Simulation summary

| Formula | Symmetry | System | Functional | Remark | Result |
|---|---|---|---|---|---|
| bare, unpassivated (-111) surface of the monoclinic polymorph of ZrO2 | - | O atom (bonded to C; one of 3 alike) of intact adsorbed dicobalt hexacarbonyl tert-butylacetylene, at a coverage of 0.75/nm² | r²SCAN on r²SCAN+rVV10 geometries | at best metastable, as a reacted form is lower; less sure, as electrons probably drifted into a level that the hole pulls down | Bader charge on O in the core-hole state, including the charge of the hole -0.73 e; adsorbate Bader electron gain in the core-hole state (overstates charge transfer) 0.14 |
| SiCl2I(a) → SiClI(a) + Cl(a) on Ti5Si3(0001)-Si/Ti | - | - | rev-vdW-DF2 | this method missed its lab check; the program warned about an electronic state; the barrier may be too low, as DFT didn't follow the whole path | Ea from the adsorbed reactant 0.58 eV |
| IrSi | Pnma, orthorhombic | Al_i migration, lattice constants ordered as b < a < c | PBEsol on r²SCAN geometries | not checked against measurements | energy barrier for migration parallel to [010] 0.38 eV; activation energy for migration within the (100) plane 0.78 eV; barrier to long-range 3D migration 1.39 eV; formation energy of the highest transition state for Al migration, referenced to bulk Al 1.87 eV |
| a Si dangling bond (backed by three O) near the interface of SiO2 on Si(001) (model 2) | - | 2.6 Å into the amorphous SiO2 from interface 1, total charge 0, reaction: Si-F + H2O → Si-OH + HF | HISS + transition-state theory with a kT/h prefactor | one path at one site in one model; not checked against measurements | log10 of the forward rate constant (s⁻¹) from the ZPE-corrected barrier at 125 °C -6.2; log10 of the forward rate constant (s⁻¹) from the ZPE-corrected barrier at 400 °C 1.8; decadic logarithm of the ZPVE-corrected rate constant of the reverse reaction in s⁻¹ at 125 °C 2.7; decadic logarithm of the ZPVE-corrected rate constant of the reverse reaction in s⁻¹ at 400 °C 7.1 |
| TiCpCl3 adsorbed on Al-terminated Al3Ti(110) precovered with 17.1 Al per nm² | - | lateral cell area: 1.4 nm² | rev-vdW-DF2 | - | Bader charge on the adsorbate (net) -0.86 e; work function shift upon adsorption -0.56 eV; highest harmonic vibrational frequency of the adsorbate 3161 cm⁻¹ |
| GaF3(01-12) (5-fold-coordinated site) | - | ligand transfer F* + HCl → Cl* + HF, which hands Cl to a top Ga atom (originally bonded to 5 F), A = 2.01 nm² per surface cell | rev-vdW-DF2//r²SCAN+rVV10 | not checked against measurements; the ligand ends on another atom | ΔE (most strongly bound state found → separated products) 1.20 eV |
| amorphous InGaO_x (In/Ga = 1/2) | - | O atom (bonded to 1 In and 2 Ga; 3.69 Å from the defect) at interstitial H (charge -1; as a hydroxyl; nearest metals In at 2.5 Å, In at 2.5 Å, In at 2.5 Å, Ga at 2.9 Å and Ga at 3.1 Å) | r²SCAN | such values missed their lab check; a learned potential made the glass; metals trap two of the electrons, and in HSE06 such forms are almost never as stable as charge +1; includes a lasting rearrangement of the glass; the sign means little, as η is near 1 | ¹⁷O quadrupolar coupling constant C_Q -3.07 MHz; asymmetry parameter of the nuclear quadrupole interaction 0.91 |
| N2H4 on a fluorinated rutile SnO2(110) slab with 4.7 terminal and 4.7 bridging F per square nanometre | - | adsorbed as the whole molecule, 0.78 per square nanometre | r²SCAN+rVV10 | not checked against measurements; depends on the slab's thickness | E_ads (negative for stable adsorption) -1.56 eV |
| hydroxylated α-Al2O3(0001), with 15.3 bridging OH per nm² | - | reaction O-Ti(OiPr)3* + H2O → O-Ti(OH)(OiPr)2* + iPrOH (co-reactant's ligand exchange; following O-H* + Ti(OiPr)4 → O-Ti(OiPr)3* + iPrOH; the grafted Ti is bonded to one O and two OH of the surface), lateral cell size 1.37 nm² | r²SCAN+rVV10 | charges from the smooth valence density | atoms-in-molecules (Bader) charge on the reacting titanium in the activated complex 2.31 e; atoms-in-molecules (Bader) charge on the reacting hydrogen in the activated complex 0.65 e |
| wurtzite Al0.67Sc0.33N(0001) film sandwiched between two Mo(110) electrodes under short-circuit boundary conditions | - | 8 cation planes thick, ordered alloy with zigzag chains of the rarer cation, bcc Mo strained to fit the film, single domain, with Si in place of all the outermost cations at its top interface, polarized toward the top interface, planes counted from the interface that the polarization points away from | r²SCAN+rVV10 | not checked against measurements | DOS at the Fermi level in cation layer 7 0.0064 per eV per cation; DOS at the Fermi level in cation layer 8 0.051 per eV per cation |
| Σ11 (113)[1-10] symmetric tilt grain boundary in fluorite NiSi2 | - | normal tension at 0 K with lateral dimensions held fixed, 42-site periodic bicrystal 3.8 Å wide at its narrowest, boundaries 12 Å apart | GGA-PBEsol | not checked against measurements; the boundary gave way in part first, so it may depend much on the loading steps | fractional change in ideal strength under tension relative to the perfect lattice pulled identically in its smallest cell -22.8 % |
| BeSe | F-43m | (100) surface, 18.1 Å slab, with a stepped cut in a cell of 5.17 × 5.17 Å, for the outermost Be atom | r²SCAN | may depend on the slab's thickness | QTAIM atomic charge 1.60 e; d_min(Be-Se) 1.992 angstrom |
| monoclinic HfO2 | - | Hg incorporated on the Hf sublattice, charge -3, spin 1/2, about C1 symmetry, nucleus: O with 3 Hf at 2.09 to 2.14 Å, 2.59 Å from the atom with the most spin | r²SCAN on HSE06 geometries | this charge is never the stable one; in a test radical the isotropic part was over 25% off the all-electron value | ¹⁷O isotropic hyperfine coupling constant -44.8 MHz; axial component of the ¹⁷O hyperfine tensor, (A∥ − A_iso)/2 -5.65 MHz |
| the reaction RhCl(CO)2* → RhCl(CO)* + CO* on Rh(211) precovered with 7.5 CH3 per nm² | - | 1.07 nm² cell | r²SCAN+rVV10//rev-vdW-DF2 | the same calculation in rev-vdW-DF2 missed its lab check on clean surfaces' barriers; the layer rearranges into a higher form than its reference, and a lower one may exist; the slab's lower magnetic state isn't used | Ea from the adsorbed reactant 0.48 eV; transition-state energy referenced to the vapour-phase reactant -2.12 eV; ΔETS relative to the clean surface (gas-phase reference for both) 2.76 eV |
| Ta | Im-3m, cubic | substitutional Au (Ta site) at the 1/2⟨111⟩ dislocation of edge character, b = 1/2⟨111⟩, ξ ∥ ⟨112⟩, (110) glide plane, defect repeated periodically every 8.0 Å along the line | r²SCAN on PBEsol geometries | this method missed its lab check | Eb to the dislocation, positive if attractive 0.15 eV |
| Si–O bond cleavage in Si(OH)3-OSiH3 (a cluster model of SiO2) by HF2⁻ in aqueous solution | - | extra explicit waters: 6, etchant: 1 M, mechanism: associative | ωB97M-V/SMD//B3LYP-D4 | this method missed its lab check | maximum Gibbs energy rise from the reactants or any minimum to a later transition state at 25 °C 56.1 kJ/mol; decadic logarithm of the Eyring–Polanyi rate per bond in s⁻¹ at 25 °C with etchant at 1 mol dm⁻³ 3.0; log k2 (Eyring, per bond, k2 in M⁻¹ s⁻¹, 25 °C, infinite dilution) 3.0 |
| wurtzite AlN | P6_3mc, hexagonal | complex formed by Si incorporated on the Al sublattice and a N monovacancy, charge -3, spin 1/2, about Cs symmetry, nucleus: Al with 4 N at 1.81 to 1.93 Å, 3.24 Å from the atom with the most spin, mean of 2 alike | PBEsol on HSE06 geometries | - | quadrupole coupling constant CQ(²⁷Al) -9.02 MHz; N↑ − N↓ in the atom's Voronoi cell 0.000 electrons |
| β-Ga2O3 (C2/m) with V on 4.17% of the Ga sites (1.6×10²¹ cm⁻³) | - | periodic array of neutral dopants, site beside 6 O, at the undoped r2SCAN lattice, site symmetry m, no spin-orbit coupling | HSE06 on r²SCAN geometries | not checked against measurements | mean energy of the lowest minority-spin V d level in the conduction band above the valence band edge 6.23 eV; bottom of the lowest-lying minority-spin vanadium d band in the conduction band above the valence-band edge 6.21 eV; top of the lowest V d level in the minority-spin channel of the conduction band above the valence band maximum 6.27 eV; filling of the lowest minority-spin V d level in the conduction band 0.0 %; V-projected weight of the lowest spin-minority V d state in the conduction band 81 % |
| Co | P6_3/mmc, hexagonal | S_i migration, ferromagnetically ordered | RPBE | not checked against measurements | diffusion barrier in the (001) plane without zero-point correction 0.50 eV; ZPE-corrected diffusion barrier in the (001) plane 0.48 eV |
| gaseous RuH4 | - | name: ruthenium tetrahydride | binary-encounter-Bethe (BEB) theory on G0W0 levels//ωB97X-D3(BJ) | not checked against measurements | total electron-impact ionization cross section at 70 eV 9.02 Å²; total electron-impact ionization cross section at 100 eV 8.67 Å²; total electron-impact ionization cross section at 200 eV 6.84 Å²; total electron-impact ionization cross section at 500 eV 4.03 Å²; total electron-impact ionization cross section at 1000 eV 2.44 Å² |
| a shorted capacitor of polar (Pca21) HfO2 (001) between Mo(110) electrodes | - | 8 cation planes thick, bcc Mo strained to fit the film, abrupt single-domain model, polarization counted from cubic fluorite, with 1 O removed for each outermost cation at its top interface | RPBE on r²SCAN+rVV10 geometries | not checked against measurements | polarisation-induced change in mean electron barrier Δφn (both interfaces, up state minus down state) -0.79 eV |
| h-BN | - | complex formed by antisite N on the B sublattice and a B monovacancy, at the measured lattice, charge 0, spin 1/2, about Cs symmetry, nucleus: B with 3 N at 1.39 to 1.49 Å, 1.39 Å from the atom with the most spin | DD-PBE0 on HSE06 geometries | - | ¹¹B Fermi contact term A_iso 9.29 MHz; ¹¹B anisotropic hyperfine constant b (A∥ = a + 2b) 6.02 MHz; CQ(¹¹B) 3.39 MHz; N↑ − N↓ in the atom's Voronoi cell 0.013 electrons |
| CoAl | Pm-3m, cubic | randomly located oxygen interstitial defects (O_i), defect-to-lattice-site ratio 11.8:100, initial spin moments aligned parallel | r²SCAN on PBEsol geometries | some moments ended antiparallel, which may not be the lowest order; the interstitials may not be on their most stable site; not fully relaxed; this functional tends to overestimate metals' moments | mean absolute local magnetic moment 0.26 μ_B; maximum absolute atomic magnetic moment 1.45 μ_B |
| the aqueous cleavage of the Zr-N bond of Zr(OH)3-NHZr(OH)3 (a cluster model of the oxidised surface of a nitride of Zr) by HCl | - | 3 further explicit waters, etchant at 1 mol/L, its parts already together, a path on which the metal first binds the new group | ωB97M-V/SMD//B3LYP-D4 | this method missed its lab check; the change with temperature is unreliable; the metal has fewer neighbors than in many solids, so may react far more easily than its film; the metal may hold too few waters; ωB97M-V's barriers on metals are below measured ones; forms with a further bridge, which can be much lower, were left out | maximum Gibbs energy rise from the reactants or any minimum to a later transition state at 80 °C 47.8 kJ/mol; log10 of the Eyring rate constant per bond (s⁻¹) at 80 °C and 1 M preassociated etchant 5.8 |
| amorphous Ga2O3 | - | O vacancy (charge +1; the missing O was bonded to 3 Ga; nearest metals Ga at 1.9 Å, Ga at 2.2 Å, Ga at 3.1 Å, Ga at 3.1 Å and Ga at 3.2 Å) | HSE06 on r²SCAN geometries | not checked against measurements; a learned potential made the glass; this form is never the stable one in HSE06 | standard deviation of the complete electron paramagnetic resonance line shape from hyperfine coupling to indium, gallium and hydrogen nuclei 50.9 mT; square root of the second central moment of the full EPR spectrum due to In, Ga and H hyperfine interactions without the nucleus contributing most 31.9 mT; spin delocalization (participation ratio, fraction of the ~180-atom cell) 0.048 |
| zircon (ZrSiO4) | - | Mn incorporated on the Si sublattice | HSE | - | nearest-neighbour Mn–O distance, charge state -1 1.81 angstrom; Mn displacement from the ideal lattice site, charge state -1 0.00 angstrom; nearest-neighbour Mn–O distance, charge state -2 1.91 angstrom; Mn displacement from the ideal lattice site, charge state -2 0.00 angstrom |
| diamond cubic Si | Fd-3m | Se on Si's site next to Sn on Si's site, charge +1, spin 1/2, about C3v symmetry, nucleus: Si with 4 Si at 2.35 to 2.36 Å, 3.7 Å from the atom with the most spin, mean of 6 alike | HSE | probably depends on the cell's size; the isotropic part lacks core polarization | ²⁹Si A-tensor principal component of least magnitude -12.4 MHz; middle principal silicon-29 HFC value by magnitude -13.3 MHz; largest-magnitude principal component of A(²⁹Si) -15.2 MHz |
| EtSH adsorbed on GaAs(100)-(2×2), ending in As-S pairs | - | adsorbed as the whole molecule, 0.78 per square nanometre | r²SCAN+rVV10 | - | deformation energy of the substrate 0.12 eV; deformation energy of the adsorbate 0.01 eV; ΔE_int of the deformed adsorbate and slab -0.75 eV; nonlocal dispersion component of E_ads -0.30 eV |
| fluorinated bixbyite Y2O3(111), with 3.1 F per nm² | - | reaction YI3* → Y vacancy + YI3(g) at a top Y atom (originally bonded to 3 O and 3 F), 1.94 nm² cell | HSE06-D3(BJ)//r²SCAN+rVV10 | not checked against measurements; a state may be metastable | etch product desorption energy 8.82 eV |
| 2H-stacked MoTe2 (P63/mmc) in which vanadium substitutes for 4.17% of the molybdenum atoms (impurity density 5.4×10²⁰ cm⁻³) | - | ordered uncharged dopants in a bulk layered crystal, r2SCAN+rVV10-optimized lattice of the undoped material, spin-orbit effects ignored | TASK on r²SCAN+rVV10 geometries | not checked against measurements; the sampled k-points may miss some valleys | distance of EF below the VB edge 0.093 eV; depth of the Fermi level below the CBM 1.141 eV |
| ordered Mg0.5Zn0.5O | Pmc2_1, orthorhombic | Sb incorporated on the Zn sublattice, chemically ordered alloy | r²SCAN with HSE06 band edges | a further charge may be stable | max. stable charge state q 3 e; minimum stable charge state 1 e |
| an extra Pb atom in hydrogenated amorphous silicon nitride (SiN:H) with 20% H | - | charge +2, mean over cells' lowest sites | r²SCAN | the glass is a bond-switching model; the guest binds to a flaw of the glass in some cells | Bader charge of Pb 1.31 e; total spin moment of the cell 0.0 μ_B |